compound; case; functional; remark; result
InGaZnO4 in the amorphous phase; "Ga atom (bonded to 4 O; 3.47 Å from the defect) at an O vacancy holding two H (charge 0; as two H on metals; the missing O was bonded to 3 In and 1 Ga; nearest metals Ga at 1.7 Å, In at 2.1 Å, In at 2.3 Å, In at 2.6 Å and Zn at 3.4 Å)"; HSE06 on r2SCAN geometries; "such values missed their lab check; a learned potential made the glass"; C_Q(⁷¹Ga) 26.6 MHz
wurtzite-type Al0.75Sc0.25N containing Si at 6.25% of cation sites and charge-balancing cation vacancies at 2.08% of cation sites; (0001) film, ε_xx = ε_yy = +3%, single SQS cell (Al32Sc12Si3N48); r2SCAN; "the same calculation in r2SCAN+rVV10 missed its lab check; functionals disagree widely"; electromechanical coupling coefficient k_t² 31.1 %
electron-induced breakup of a free Sn(SiH3) molecule into atomic tin, the SiH3⁺ cation and 2 outgoing electrons; -; B2GP-PLYP-D3(BJ)//ωB97X-D3(BJ); "not checked against measurements; an atom's spin-orbit lowering may be too small"; E_th (thermochemical, 0 K) 10.19 eV
gas-phase ion-pair formation e⁻ + SiCl3(NEtMe) → SiCl3⁻ + NEtMe⁺ (rearranged) + e⁻; -; r2SCAN-D4//ωB97X-D3(BJ); not checked against measurements; E_th (thermochemical, 0 K) 6.43 eV
gas-phase reaction Al(C2H5)F2 → AlHF2 + C2H4; -; RPBE//PBE0-D3(BJ); the same calculation in ωB97M-V missed its lab check on main-group barriers; ΔH‡ at 298 K for one step 151.0 kJ/mol
O + W system (two neutral atoms in free space); lowest electronic state found, unrestricted calculation; scalar-relativistic r2SCAN; -; "⟨S²⟩(R = 0.5 Å) 0.00; ⟨S²⟩(R = 0.6 Å) 0.00; ⟨S²⟩(R = 0.7 Å) 0.00; ⟨S²⟩(R = 0.8 Å) 2.00; ⟨S²⟩(R = 0.9 Å) 2.00; ⟨S²⟩(R = 1 Å) 1.00"
oxygen vacancy near the a-HfO2/a-SiO2 interface; 1.5 Å into the amorphous SiO2 from interface 1, total charge +2, reaction: H in the O vacancy + H on a nearby anion → the vacancy + H2; HISS; "one path at one site in one model; more than one step, with one saddle converged; not checked against measurements"; energy of the transition state relative to the final state 1.40 eV
gamma-TiCu; at the r2SCAN equilibrium geometry; HSE06 + Boltzmann transport with a constant mean free path; not checked against measurements; "three-axis-averaged transverse orbital Δρ/ρ(0) at Bℓ = 100 T nm (ℓ the mean free path) 0.46 %; three-axis-averaged transverse orbital Δρ/ρ(0) at Bℓ = 1000 T nm (ℓ the mean free path) 18 %; ordinary (orbital) longitudinal magnetoresistance averaged over three axes at a field–mean-free-path product of 100 T nm 0.16 %; ordinary (orbital) longitudinal magnetoresistance averaged over three axes at a field–mean-free-path product of 1000 T nm 4.7 %"